RPBE gives PtSTe in P3m1 a mean density of states in a window of roughly ±0.2 eV centred on E_F of 0.259 states/eV per atom and an average v_F of 4.387 10⁵ m/s.